{"formula": "tetragonal TiSrO3", "case": "osmium at the titanium position, charge +2, spin 1, about C1 symmetry, nucleus: O with 1 Os at 1.96 Å, 1 Ti at 1.98 Å and 2 Sr at 2.74 to 2.75 Å, 1.96 Å from the atom with the most spin", "xc": "HSE", "remark": "some of the distortion may be the host's own", "¹⁷O HFC principal value A_ii (lowest in magnitude) [MHz]": -6.42, "intermediate-magnitude principal value of the ¹⁷O hyperfine tensor [MHz]": -6.62, "principal component of A(¹⁷O) with the largest absolute value [MHz]": 7.31, "A_iso^core(¹⁷O) [MHz]": 6.44}
{"formula": "rutile TiO2", "sg": "No. 136", "case": "manganese at the titanium position, charge -1, spin 2, about D2h symmetry, nucleus: O with 3 Ti at 1.95 Å, 4.55 Å from the atom with the most spin, mean of 2 alike", "xc": "HSE", "¹⁷O HFC principal value A_ii (lowest in magnitude) [MHz]": 0.02, "intermediate-magnitude principal value of the ¹⁷O hyperfine tensor [MHz]": -0.05, "principal component of A(¹⁷O) with the largest absolute value [MHz]": -0.57, "A_iso^core(¹⁷O) [MHz]": -0.02}
{"formula": "monoclinic HfO2", "sg": "No. 14", "case": "aluminum–tin defect pair (Al_Hf–Sn_Hf), charge 0, spin 1/2, about C1 symmetry, nucleus: O with 1 Al at 1.85 Å and 2 Hf at 2.04 to 2.13 Å, 2.64 Å from the atom with the most spin", "xc": "HSE", "remark": "a lower, rearranged state exists", "¹⁷O HFC principal value A_ii (lowest in magnitude) [MHz]": -0.70, "intermediate-magnitude principal value of the ¹⁷O hyperfine tensor [MHz]": -0.78, "principal component of A(¹⁷O) with the largest absolute value [MHz]": -18.9, "A_iso^core(¹⁷O) [MHz]": 4.82}
{"formula": "α-Al2O3", "case": "lithium at the aluminum position, charge -1, spin 1/2, about C1 symmetry, nucleus: O with 4 Al at 1.87 to 2.01 Å, 2.49 Å from the atom with the most spin", "xc": "HSE", "¹⁷O HFC principal value A_ii (lowest in magnitude) [MHz]": 2.75, "intermediate-magnitude principal value of the ¹⁷O hyperfine tensor [MHz]": 2.84, "principal component of A(¹⁷O) with the largest absolute value [MHz]": -56.7, "A_iso^core(¹⁷O) [MHz]": 16.4}
{"formula": "monoclinic ZrO2", "case": "aluminum–nitrogen defect pair (Al_Zr–N_O), charge +3, spin 1/2, on the O site with 3 Zr at a mean 2.09 Å, about C1 symmetry, nucleus: O with 1 Al at 1.84 Å and 3 Zr at 2.21 to 2.28 Å, 2.63 Å from the atom with the most spin", "xc": "HSE", "¹⁷O HFC principal value A_ii (lowest in magnitude) [MHz]": -0.51, "intermediate-magnitude principal value of the ¹⁷O hyperfine tensor [MHz]": -0.59, "principal component of A(¹⁷O) with the largest absolute value [MHz]": -7.14, "A_iso^core(¹⁷O) [MHz]": 1.48}
{"formula": "zircon-type ZrSiO4", "case": "aluminum at the silicon position, charge 0, spin 1/2, about Cs symmetry, nucleus: O with 1 Al at 1.82 Å and 2 Zr at 2.22 to 2.36 Å, with the most spin", "xc": "HSE", "remark": "a lower, rearranged state exists", "¹⁷O HFC principal value A_ii (lowest in magnitude) [MHz]": 77.8, "intermediate-magnitude principal value of the ¹⁷O hyperfine tensor [MHz]": 79.9, "principal component of A(¹⁷O) with the largest absolute value [MHz]": -299, "A_iso^core(¹⁷O) [MHz]": 106}
{"formula": "cubic GaAs", "case": "nitrogen–oxygen defect pair (N_As–O_As), charge 0, spin 1/2, about Cs symmetry, nucleus: O with 3 Ga at 1.99 to 2.00 Å, part of the defect, 3.26 Å from the atom with the most spin", "xc": "HSE", "remark": "this charge is never the stable one", "¹⁷O HFC principal value A_ii (lowest in magnitude) [MHz]": -48.8, "intermediate-magnitude principal value of the ¹⁷O hyperfine tensor [MHz]": -49.0, "principal component of A(¹⁷O) with the largest absolute value [MHz]": -61.9, "A_iso^core(¹⁷O) [MHz]": 2.53}
{"formula": "periclase (MgO)", "case": "scandium–vacancy defect pair (Sc_Mg–V_Mg), charge +1, spin 1, about C2v symmetry, nucleus: O with 6 Mg at 2.07 to 2.13 Å, 2.95 Å from the atom with the most spin, mean of 2 alike", "xc": "HSE", "remark": "HSE06, which gave the structure, may spread the hole too far", "¹⁷O HFC principal value A_ii (lowest in magnitude) [MHz]": 1.50, "intermediate-magnitude principal value of the ¹⁷O hyperfine tensor [MHz]": 1.53, "principal component of A(¹⁷O) with the largest absolute value [MHz]": -5.94, "A_iso^core(¹⁷O) [MHz]": 1.97}
{"formula": "beta-Ga2O3", "sg": "No. 12", "case": "lithium–hydrogen defect pair (Li_Ga–H_i), charge +1, spin 1, on the Ga site with 4 O at a mean 1.84 Å, about Cs symmetry, nucleus: O with 1 Li at 1.88 Å and 2 Ga at 1.89 to 2.00 Å, with the most spin, mean of 2 alike", "xc": "HSE", "¹⁷O HFC principal value A_ii (lowest in magnitude) [MHz]": 29.6, "intermediate-magnitude principal value of the ¹⁷O hyperfine tensor [MHz]": 30.8, "principal component of A(¹⁷O) with the largest absolute value [MHz]": -154, "A_iso^core(¹⁷O) [MHz]": 52.4}
{"formula": "cubic Y2O3", "sg": "No. 206", "case": "hafnium–oxygen defect pair (Hf_Y–O_i), charge 0, spin 1/2, on the Y site with 6 O at a mean 2.28 Å, about C1 symmetry, nucleus: O with 1 Hf at 2.14 Å and 3 Y at 2.22 to 2.34 Å, 2.51 Å from the atom with the most spin", "xc": "HSE", "remark": "this charge is never the stable one", "¹⁷O HFC principal value A_ii (lowest in magnitude) [MHz]": -0.12, "intermediate-magnitude principal value of the ¹⁷O hyperfine tensor [MHz]": -0.36, "principal component of A(¹⁷O) with the largest absolute value [MHz]": -10.3, "A_iso^core(¹⁷O) [MHz]": 2.49}
{"formula": "α-quartz GeO2", "case": "fluorine–fluorine defect pair (F_O–F_O), charge +1, spin 1/2, about C1 symmetry, nucleus: O with 2 Ge at 1.75 Å, 1.75 Å from the atom with the most spin", "xc": "HSE", "remark": "this charge is never the stable one", "¹⁷O HFC principal value A_ii (lowest in magnitude) [MHz]": -61.7, "intermediate-magnitude principal value of the ¹⁷O hyperfine tensor [MHz]": -62.5, "principal component of A(¹⁷O) with the largest absolute value [MHz]": -104, "A_iso^core(¹⁷O) [MHz]": 9.53}
{"formula": "bixbyite In2O3", "sg": "No. 206", "case": "technetium at the indium position, charge +3, spin 1/2, on the In site with 6 O at a mean 2.19 Å, about C2 symmetry, nucleus: O with 1 Tc at 1.85 Å and 3 In at 2.34 to 2.42 Å, 1.85 Å from the atom with the most spin, mean of 2 alike", "xc": "HSE", "¹⁷O HFC principal value A_ii (lowest in magnitude) [MHz]": 7.81, "intermediate-magnitude principal value of the ¹⁷O hyperfine tensor [MHz]": 9.75, "principal component of A(¹⁷O) with the largest absolute value [MHz]": -35.7, "A_iso^core(¹⁷O) [MHz]": 10.1}
{"formula": "wurtzite ZnO", "sg": "P63mc", "case": "In on Zn's site next to N on O's site, charge +1, spin 1/2, about C1 symmetry, nucleus: O with 4 Zn at 1.97 to 1.99 Å, 3.12 Å from the atom with the most spin", "xc": "HSE", "¹⁷O HFC principal value A_ii (lowest in magnitude) [MHz]": -3.28, "intermediate-magnitude principal value of the ¹⁷O hyperfine tensor [MHz]": -3.32, "principal component of A(¹⁷O) with the largest absolute value [MHz]": -25.9, "A_iso^core(¹⁷O) [MHz]": 6.36}
{"formula": "HfZrO4", "sg": "Pc", "case": "Al on Hf's site next to interstitial H, polar orthorhombic phase, Hf and Zr in alternate (001) planes, charge +1, spin 1/2, about C1 symmetry, nucleus: O with 2 Hf at 2.06 to 2.13 Å and 1 Zr at 2.19 Å, 2.59 Å from the atom with the most spin", "xc": "HSE", "remark": "a lower, rearranged state exists", "¹⁷O HFC principal value A_ii (lowest in magnitude) [MHz]": 1.37, "intermediate-magnitude principal value of the ¹⁷O hyperfine tensor [MHz]": 1.74, "principal component of A(¹⁷O) with the largest absolute value [MHz]": -39.6, "A_iso^core(¹⁷O) [MHz]": 11.6}
{"formula": "hexagonal La2O3", "sg": "P-3m1", "case": "Ti on La's site, charge 0, spin 1/2, about Cs symmetry, nucleus: O with 1 Ti at 1.98 Å and 3 La at 2.36 to 2.37 Å, 1.98 Å from the atom with the most spin", "xc": "HSE", "¹⁷O HFC principal value A_ii (lowest in magnitude) [MHz]": 6.31, "intermediate-magnitude principal value of the ¹⁷O hyperfine tensor [MHz]": 6.89, "principal component of A(¹⁷O) with the largest absolute value [MHz]": -11.4, "A_iso^core(¹⁷O) [MHz]": 3.05}
{"formula": "alpha-quartz SiO2", "sg": "P3221", "case": "As on Si's site next to S on O's site, charge 0, spin 1/2, about C1 symmetry, nucleus: O with 1 Si at 1.63 Å and 1 As at 1.79 Å, 4.02 Å from the atom with the most spin", "xc": "HSE", "¹⁷O HFC principal value A_ii (lowest in magnitude) [MHz]": -64.5, "intermediate-magnitude principal value of the ¹⁷O hyperfine tensor [MHz]": -64.9, "principal component of A(¹⁷O) with the largest absolute value [MHz]": -159, "A_iso^core(¹⁷O) [MHz]": 25.2}
{"formula": "tetragonal HfSiO4", "sg": "No. 141", "case": "aluminum–hydrogen defect pair (Al_Si–H_i), charge +1, spin 1/2, about C1 symmetry, nucleus: O with 1 Si at 1.64 Å and 2 Hf at 2.17 to 2.31 Å, 2.77 Å from the atom with the most spin", "xc": "HSE", "¹⁷O HFC principal value A_ii (lowest in magnitude) [MHz]": -0.01, "intermediate-magnitude principal value of the ¹⁷O hyperfine tensor [MHz]": 0.12, "principal component of A(¹⁷O) with the largest absolute value [MHz]": -13.1, "A_iso^core(¹⁷O) [MHz]": 3.40}